Calculated properties

We ran HSE06 on Mg on Pb's site in tetragonal PbTiO3 (P4mm) and found that its distance between Mg and its nearest neighbor O in the 0 charge state is 2.01 Å and its displacement of Mg from the lattice site in charge state 0 is 0.81 Å.

When Mg in an interstitial position in ordered Hf0.5Zr0.5O2 (P-1) (an ordered alloy) is calculated with r²SCAN (remark: the guest may have taken a host atom's site; this charge state isn't settled), the distance between Mg and its nearest neighbor O in the -2 charge state is 1.95 Å.

When Mg in an interstitial position in alpha-Al2O3 is calculated with HSE06, the distance between Mg and its nearest neighbor O in the +2 charge state is 1.95 Å, the distance between Mg and its nearest neighbor O in the +1 charge state is 2.01 Å and the distance between Mg and its nearest neighbor O in the 0 charge state is 1.97 Å.

When interstitial Mg in rhombohedral YOF (R-3m) is calculated with HSE06 (remark: this charge state isn't settled), the distance between Mg and its nearest neighbor O in the +2 charge state is 2.09 Å and the distance between Mg and its nearest neighbor O in the 0 charge state is 2.08 Å.

When a Mg atom occupying a Nb lattice site in B-Nb2O5 (C2/c) is calculated with r²SCAN, the distance between Mg and its nearest neighbor O in the -1 charge state is 1.94 Å, the displacement of Mg from the lattice site in charge state -1 is 0.18 Å, the distance between Mg and its nearest neighbor O in the -3 charge state is 1.98 Å and the displacement of Mg from the lattice site in charge state -3 is 0.13 Å.

When Mg in an interstitial position in quartz-type GeO2 is calculated with DD-RSH-CAM, the distance between Mg and its nearest neighbor O in the +2 charge state is 2.03 Å and the distance between Mg and its nearest neighbor O in the 0 charge state is 1.82 Å.

We ran r²SCAN on Mg in an interstitial position in HfO2 (P42/nmc) (remark: this charge state isn't settled) and found that its distance between Mg and its nearest neighbor O in the +2 charge state is 1.99 Å and its distance between Mg and its nearest neighbor O in the 0 charge state is 1.96 Å.

We ran r²SCAN on Mg on Hf's site in HfSiO4 (I41/amd) (remark: this charge state isn't settled) and found that its distance between Mg and its nearest neighbor O in the +1 charge state is 1.87 Å and its displacement of Mg from the lattice site in charge state +1 is 0.38 Å.

We ran DD-RSH-CAM on Mg on Be's site in wurtzite BeO (P63mc) (remark: this charge state isn't settled) and found that its distance between Mg and its nearest neighbor O in the +2 charge state is 1.81 Å, its displacement of Mg from the lattice site in charge state +2 is 0.61 Å, its distance between Mg and its nearest neighbor O in the +1 charge state is 1.86 Å, its displacement of Mg from the lattice site in charge state +1 is 0.07 Å, its distance between Mg and its nearest neighbor O in the 0 charge state is 1.85 Å and its displacement of Mg from the lattice site in charge state 0 is 0.05 Å.

When Mg on Nb's site in ferroelectric LiNbO3 (R3c) is calculated with r²SCAN (remark: this charge state isn't settled), the distance between Mg and its nearest neighbor O in the +3 charge state is 1.87 Å and the displacement of Mg from the lattice site in charge state +3 is 0.63 Å.

We ran DD-RSH-CAM on Mg in an interstitial position in YAG (Y3Al5O12) and found that its distance between Mg and its nearest neighbor O in the +2 charge state is 1.84 Å, its distance between Mg and its nearest neighbor O in the +1 charge state is 1.83 Å and its distance between Mg and its nearest neighbor O in the 0 charge state is 2.03 Å.